DFT-r2SCAN predicts that Ba2BiF8 (Imm2) has a hole effective mass along the b axis of 7.1 mₑ, a hole effective mass along a of 29 mₑ and a hole effective mass along the c axis of 42 mₑ.